DFT results

TiMgN$_{2}$ (R-3m, rhombohedral) by DFT-r2SCAN -> lattice constant a 3.011 Å, lattice parameter c 14.93 Å, volumetric mass density 4.257 g/cm3, mean nearest-neighbor separation 2.111 Å
YHfIn2 (P4/mmm) by DFT-r2SCAN -> enthalpy of formation -0.31 eV atom⁻¹
ZnCd2C3N6 (C2/m), +2% biaxial strain in the (010) plane, other dimensions held by DFT-HSE06 -> calculated minimum direct band gap 3.596 eV
SrRh2Sn2 (I4/mmm), on the lattice of SrAg2Sn2 by DFT-HSE06 -> N(E) within ~0.2 eV of E$_{F}$ 0.544 states/eV per atom